Magnéli phase Ti5O9, substitutional In impurity at the Ti site (site 1 of 6), 1 out of 10
functional: BEEF-vdW
remark: doubtful: it includes the strain energy of another functional's geometry
substitutional energy: 3.94 eV

Mg4La2AuAg (space group Amm2, No. 38), (110)-oriented surface, 9.9 Å slab
functional: WC
density of states within about 0.2 eV of the Fermi energy: 0.793 states/eV per atom

TaWO4 (space group Pmn21, No. 31), (100)-oriented surface, 6.9 Å slab
functional: DFT (PBEsol)
remark: doubtful: the cell isn't fully relaxed
vacuum work function: 3.64 eV

Ga6Al2P5As3 (space group Pm), neutral Ga vacancy (site 3 of 6), 32-atom cell, from the pure elements
functional: DFT (PBEsol)
formation enthalpy: 3.31 eV